First-principles data

compound  symmetry  case  functional  remark  result
Zr4HfN5  R-3m, rhombohedral  under uniaxial strain of +1.5% in the [0001] direction  DFT-PBE  -  cell length a 3.223 Å; c-axis length 40.41 Å; volumetric mass density 8.405 g/cc; ⟨dNN⟩ 2.286 Å; d_min(Hf–first shell) 2.260 Å; distance from Hf to its farthest first-shell neighbor 2.260 Å
SnGeSSe  Pm, monoclinic  -  r2SCAN+rVV10  -  d_min(S–first shell) 2.434 Å; distance from S to its farthest first-shell neighbor 2.632 Å
MgZn2O3  Cmc21  -1.6% uniaxial strain along [010]  PET-OMat-S (machine-learned potential)  -  ΔE vs. the undeformed cell 1.175 meV per atom; longitudinal stress in uniaxial tension (+) or compression (−) -1.894 GPa
Au5Ag2  R-3m  -  r2SCAN+rVV10  doubtful: it includes the strain energy of another functional's geometry  formation energy per atom 0.0 eV/atom